Simulation summary

Q: What does r2SCAN ΔSCF on r2SCAN+rVV10 geometries give for a surface Y atom (bonded to 5 O, and to 2 F of the adsorbate; 0.8 Å below the adsorbate-free surface's top heavy atom) beside reacted MoF6 (split into F5Mo (on O and Y) and F (on Y)) on clean bixbyite Y2O3(111) surface (coverage 0.52 per nm²) (remark: its lab check passed, but had no case like this; other products may be lower; less sure for a transition metal in a compound)?
A: The Y 3d5/2 CLS relative to the substrate component is 0.43 eV, the Y 3d5/2 BE shift from the substrate line (initial-state part only) is 0.31 eV and the final-state component of the Y 3d5/2 CLS (referenced to the substrate line) is 0.12 eV.